Crystal	Case	Functional	Remark	net GPC (Mo, 100 °C) [atoms/nm²]	net GPC (Si, 100 °C) [atoms/nm²]	net GPC (Mo, 200 °C) [atoms/nm²]	net GPC (Si, 200 °C) [atoms/nm²]
thermal atomic layer deposition of MoSi2 from Mo(CO)6 followed by SiH4 on the Mo/Si-terminated (110) surface of tetragonal MoSi2	doses: 10 Pa for 2 s then 100 Pa for 10 s, with 5 s purges	a mean-field microkinetic model on rev-vdW-DF2 (worse than guessing on published processes)	this model missed its lab check; growth from the precursor alone may be false; the model has no sink for the precursor's carbon, so any that stays limits growth; no growth of MoSi2, with solid SiC favoured; that may be false, as this functional puts deposition too far uphill	0.00	0.00	0.070	0.14